MnCoTe2 [Pmma], -2% biaxial strain in the (001) plane; AM05; magnetic moment per atom 0.57 μ_B/atom
NaSb2NbO6 [P4mm], pressurized to 4 GPa; optB86b-vdW; hole effective mass (harmonic mean over directions) 1.011 m_0